{"compound": "amorphous Ga-Zn mixed oxide with a molar Ga-to-Zn ratio of 1:2", "system": "Zn atom (bonded to 4 O; 3.76 Å from the defect) at an O vacancy with one H 2.6 Å away (charge -1; as H on metal; the missing O was bonded to 4 Zn; the metals nearest to the vacant site are Zn at 1.5 Å, Zn at 1.6 Å, Zn at 1.8 Å, Zn at 2.1 Å and Zn at 3.5 Å)", "method": "LAK on r2SCAN geometries", "remark": "such values missed their lab check; a learned potential made the glass; metals trap two of the electrons, and in HSE06 such forms are almost never as stable as charge +1", "quadrupole coupling C_Q of ⁶⁷Zn [MHz]": 16.8}
{"compound": "amorphous indium gallium zinc oxide with an atomic ratio of In:Ga:Zn = 2:1:3", "system": "Zn atom (bonded to 4 O; 2.31 Å from the defect) at interstitial H (charge -1; as a hydroxyl; nearest metals Zn at 2.3 Å, Zn at 2.3 Å, Zn at 2.5 Å, Zn at 2.6 Å and Zn at 2.8 Å)", "method": "r²SCAN", "remark": "such values missed their lab check; a learned potential made the glass; metals trap two of the electrons, and in HSE06 such forms are almost never as stable as charge +1; includes a lasting rearrangement of the glass", "quadrupole coupling C_Q of ⁶⁷Zn [MHz]": -22.6, "field-gradient asymmetry η": 0.75}
{"compound": "amorphous Ga-Zn mixed oxide with a molar Ga-to-Zn ratio of 1:5", "system": "Zn atom (bonded to 4 O; 2.60 Å from the defect) at an O vacancy (charge 0; the missing O was bonded to 2 Ga and 1 Zn; nearest metals Ga at 1.3 Å, Ga at 1.5 Å, Zn at 2.6 Å, Zn at 3.1 Å and Zn at 3.1 Å)", "method": "r²SCAN", "remark": "such values missed their lab check; a learned potential made the glass", "quadrupole coupling C_Q of ⁶⁷Zn [MHz]": -19.7, "field-gradient asymmetry η": 0.53}
{"compound": "amorphous In-Zn mixed oxide with a molar In-to-Zn ratio of 1:5", "system": "Zn atom (bonded to 4 O; 3.29 Å from the defect) at an O vacancy holding two H (charge +2; as one H on metal and a hydroxyl; the missing O was bonded to 2 In and 2 Zn; nearest metals Zn at 1.8 Å, In at 2.4 Å, In at 2.4 Å, Zn at 2.8 Å and Zn at 3.6 Å)", "method": "LAK on r2SCAN geometries", "remark": "such values missed their lab check; a learned potential made the glass", "quadrupole coupling C_Q of ⁶⁷Zn [MHz]": -19.4}